Crystal  Symmetry  System  Functional  Formation enthalpy [eV]
MgHf3Pd4  P4/mmm  neutral vacant Pd site (VPd), 32-atom cell, μi = μi(pure element)  PBEsol  2.25